First-principles data

formula & symmetry & case & functional & remark & ionization potential [eV] & lab value \\
\hline
hafnium titanate (HfTiO4) & Pc, No. 7 & (0 1 0) slab, thickness t = 9.4 Å & HSE06 hybrid DFT & - & 8.69 & - \\
K2ClI & R-3m & (11-20) surface, 11.4 Å film & DFT-LDA & - & 5.53 & - \\
tin hafnium oxide SnHf3O8 & Immm, No. 71 & (0 0 1) slab, thickness t = 10.2 Å & DFT (PBEsol) & - & 7.01 & - \\
W2Se3S & Cm, No. 8 & freestanding sheet, 2-layer slab & DFT-LDA & doubtful & 4.95 & - \\
lithium metaantimonate (LiSbO3) & R-3, No. 148 & (11-20) slab, thickness t = 10.4 Å & r2SCAN meta-GGA & - & 7.61 & - \\
orthorhombic palladium disulfide & Pbca, No. 61 & freestanding sheet, 1 layer thick & DFT-LDA & - & 5.78 & - \\
FeF2 & P42/mnm & (001) surface, 5.6 Å film & DFT (PBE) & not the ground state & 4.54 & - \\
MoSeTe & Pm, No. 6 & freestanding sheet, 2-layer slab & DFT-LDA & doubtful & 5.14 & - \\
cadmium mercury beryllium sulfide CdHgBe2S4 & P3m1, No. 156 & (11-20) slab, thickness t = 9.3 Å & DFT (PBEsol) & - & 5.64 & - \\
AlIn4GaSe6 & - & sheet & HSE03 & doubtful & 6.23 & - \\
(10-10)-oriented hexagonal zinc telluride surface & P63mc, No. 186 & thickness t = 3.7 Å & PBE+D3(BJ) & - & 5.30 & ZnTe (F-43m): ionisation energy 5.79 eV \\
tungsten(IV) sulfide (WS2) & - & neutral W vacancy in a sheet, +1.2% in-plane biaxial strain, 36-atom supercell & r2SCAN meta-GGA & - & 5.83 & - \\
(0 1 0)-oriented arsenopyrite iron arsenide sulfide surface & - & thickness t = 14.0 Å & HSE06 hybrid DFT & doubtful: the step to a band edge, which was taken from another method's bands, may not hold here & 5.06 & - \\
wurtzite ZnS & P63mc & (10-10) surface, 10.0 Å film & PBEsol+D3(BJ) & - & 6.02 & ZnS (phase not stated): ionisation energy 7.5 eV \\
indium gallium selenide InGaSe2 & - & freestanding sheet & PBE+rVV10L & doubtful & 5.90 & - \\
(11-20)-oriented Ge3Sn surface & P3m1, No. 156 & 4.2 Å slab, dangling bonds saturated with H & r2SCAN meta-GGA & - & 5.51 & - \\
(0001)-oriented alpha-quartz silicon(IV) oxide surface & - & thickness t = 5.5 Å & LAK & - & 8.67 & SiO2 (amorphous): ionisation energy 9.4 eV \\
CdHgSSe & R3m & (11-20) surface, 6.4 Å film & HSE03 & - & 6.03 & - \\
In2SeS & R3m & sheet, 3 layers & r²SCAN+D3(BJ) & doubtful & 5.78 & - \\
ditantalum pentoxide (Ta2O5) & Cmmm, No. 65 & (0 1 0) slab, thickness t = 6.5 Å & DFT (PBEsol) & - & 5.64 & - \\
(0 1 0)-oriented Ga2AlPAs2 surface & Cm, No. 8 & thickness t = 5.9 Å & DFT (PBEsol) & - & 5.25 & - \\
indium gallium arsenide In2GaAs3 & I-4m2, No. 119 & (1 0 0) slab, thickness t = 4.2 Å & DFT (PBEsol) & - & 5.08 & - \\
(11-20)-oriented wurtzite aluminium nitride surface & P63mc, No. 186 & thickness t = 9.4 Å & SCAN & - & 6.10 & AlN (P63mc): ionisation energy 9.5 eV (air-exposed epitaxial film, unchanged after sputter and anneal, synchrotron ARUPS) \\
(10-10)-oriented wurtzite gallium mononitride surface & - & thickness t = 5.6 Å & HSE06@PBE & - & 6.59 & GaN (P63mc): ionisation energy 7.5 eV (p-type; sum of electron affinity and band gap) \\